First-principles data

| Formula | Space group | Case | Functional | Remark | Net spin moment of the cell [μB] | Largest spin moment on one atom [μB] |
|---|---|---|---|---|---|---|
| zirconium(IV) oxide (ZrO$_{2}$) | P4$_{2}$/nmc, tetragonal | N on the O site (NO), 1 out of 16 | DFT-PBE | - | 1 | 0.523 |
| zincblende gallium monophosphide | F-43m, cubic | Si on the Ga site (SiGa), 25% Si doping | PBE+D3 | doubtful | 0.000 | 0.000 |